According to rSCAN, Cs2ScBr5 (space group P4/mmm) has a calculated smallest direct gap of 3.222 eV.